## hexagonal COSc2 in #187, neutral lithium interstitial, pure-element reservoirs, 32-atom supercell
GGA-PBE results
formation energy: 0.5 eV

## (10-10)-oriented B4 zinc(II) oxide surface, 8.5 Å thick film
r²SCAN results
electron affinity: 4.5 eV
experiment: electron affinity = 4.6 eV (single crystal, (10-10) face, sputtered and annealed, extrapolated to time zero after annealing, ARUPS)

## monoclinic sodium lithium niobium oxide (NaLiNb4O10) in #12
r²SCAN results
remark: doubtful: it includes the strain energy of another functional's geometry
energy of mixing from NaNb2O5 and LiNb2O5 in the Cmmm structure: 0.021 meV/atom

## orthorhombic Y2Ni2Al intermetallic in #71
PET-OMat-S (machine-learned potential) results
volume: 19 Å³/atom

## ilmenite nickel titanium oxide, indium on the titanium site, site fraction 1/8
AM05 results
net spin moment of the cell: 15 μB
largest spin moment on one atom: 1.462 μB

## titanium aluminium carbide 312 MAX phase, molybdenum on the titanium site (3-fold site), 5.56% Mo substitution
WC results
remark: doubtful: the average over energy may be far from the value at the Fermi level itself, and can even change the other way
density of states within about 0.4 eV of the Fermi level: 0.326 states/eV per atom

## orthorhombic CaAg intermetallic in #63, (100) facet, 6.1 Å thick film
GGA-PBEsol results
density of states within about 0.2 eV of the Fermi level: 0.575 states/eV per atom

## trigonal Mg3Se5TeZn3 in #157
GGA-PBEsol results
density: 4.345 g/cm³
mean distance to the nearest neighbour: 2.492 Å
lattice constant a: 7.176 Å
lattice constant c: 6.783 Å
mean distance from Te to its 4 nearest neighbours: 2.686 Å
mean distance from Se to its 4 nearest neighbours: 2.512 Å

## rhombohedral barium phosphide (Ba2P) in #166, (10-11) facet, 3.9 Å thick film
WC results
density of states within about 0.2 eV of the Fermi level: 0.753 states/eV per atom

## monoclinic Ca8Cl15S in #8, well-separated dopants
revPBE+D3(BJ) results
net spin moment of the cell: 2 μB
largest spin moment on one atom: 0.484 μB

## tetragonal tantalum niobium carbide (TaNb2C3) in #139, (001) facet, 13.4 Å thick film
r²SCAN results
remark: doubtful: it includes the strain energy of another functional's geometry
surface energy: 1.5 J/m2

## Al2AsSb in P3m1, (11-20) surface, 6.3 Å film
GGA-PBE results
remark: doubtful: it includes the strain energy of another functional's geometry
surface energy: 0.5 J/m2

## TaGe2, (0001) film, about 11 Å thick, with As for the outermost Ge
GGA-PBE results
work function: 4.3 eV

## (11-20)-oriented rhombohedral AlAsBBi surface in #160, 3.9 Å thick film
GGA-PBEsol results
surface energy: 0.6 J/m2

## rhombohedral AlGaInO6Sc in #146
GGA-PBEsol results
elastic Debye temperature: 610.4 K

## monoclinic cadmium tin oxide (Cd2Sn3O8) in #12, (100) facet, 10.6 Å thick film
PBE0@PBE results
calculated band gap: 4.0 eV